Computed values

formula & space group & case & method & formation enthalpy [eV atom⁻¹] \\
\hline
tetragonal La$_{2}$ThTi$_{2}$N$_{6}$ & I4/mmm & no spin & r2SCAN & -1.8 \\
hexagonal TiFeB$_{4}$ & P6/mmm & - & r2SCAN & -0.6 \\